Computed values

Compound	Case	Method	Remark	Result
vitreous As2Se3	reaction As-Se + HF → As-F + H-Se of one molecule with one As-Se bond, at the top of the barrier, for one 2.49 Å bond picked for a low TS, first shell of attacked As: 3 Se, of leaving Se: 2 As, angle at that Se: 90°	r²SCAN+rVV10	a learned potential made the glass	wavenumber of the imaginary mode with the remaining glass immobilised 232 1/cm; internuclear distance r between the attacked arsenic and the leaving selenium 4.11 Å; interatomic distance from the attacked As center to the F of the reacting molecule 2.08 Å; d(F_molecule–H_transferred) 1.35 Å; leaving Se–transferred H separation 1.59 Å
zincblende GeSi	palladium dopant on a silicon site, an ordered alloy, charge -1, spin 1/2, about C1 symmetry, nucleus: Si with 4 Ge at 2.39 to 2.41 Å, 3.91 Å from the atom with the most spin	PBEsol on HSE06 geometries	not the lowest state that a search found; the ground state is unsure; sensitive to the k-mesh	net unpaired spin inside the atomic Voronoi polyhedron 0.014 electrons